First-principles data

Formula & Case & Functional & Remark & Log10 of the rate of crossing the barrier in s⁻¹ (from the gas at 1 Torr, per free site, 300 °C) & Log10 of the rate of crossing the barrier in s⁻¹ (from the gas at 1 Torr, per free site, 400 °C) & Log10 of the rate of crossing the barrier in s⁻¹ (from the gas at 1 Torr, per free site, 500 °C) \\
\hline
Ge(110) surface with its remaining dangling bonds terminated by H & reaction Si2H6(g) → Si2H5* + H* (dissociative adsorption) at two bonded surface atoms (bare Ge and bare Ge), cell cross-section 1.36 nm² parallel to the surface & transition-state theory on RPBE//r2SCAN+rVV10 & r2SCAN+rVV10 missed its lab check on barriers & -7.7 & -6.3 & -5.2 \\